## AuCs₂F₆Fe (P4/mmm, No. 123)
r2SCAN+U results
computed direct band gap: 2.03 eV